Computed values

## BiSeI (010) surface (Pnma, #62), d_slab = 4.2 Å
LDA results
average nearest-neighbor distance ⟨dNN⟩: 2.721 Å
extent of the slab's atomic coordinates along the surface normal: 2.773 Å
shortest interatomic distance d_min: 2.632 Å